Calculated properties

formula & space group & method & m$_e$* [mₑ] \\
\hline
rhombohedral YBi$_3$O$_6$ & R$\bar{3}$ & r2SCAN & 1.10 \\
monoclinic Cs$_2$SrUSe$_4$ & P2/m & r²SCAN+rVV10 & 6.90 \\
monoclinic Li$_2$CoRh$_2$O$_6$ & C2/m & r²SCAN+U & 7.60 \\
tetragonal BeSO$_4$·4H$_2$O & I$\bar{4}$c2 & r²SCAN+rVV10 & 0.56 \\
Br6 Rb2 W1 & C2/m & r²SCAN+U+rVV10 & 4.40 \\
monoclinic Sr$_5$As$_2$P$_6$ & C2/m & r²SCAN+rVV10 & 0.51 \\
PbBiFeTiO6 & Imm2 & r²SCAN+U & 1.70 \\
monoclinic RbMnP$_2$O$_7$ & P2$_1$/c & r²SCAN+U & 1.60 \\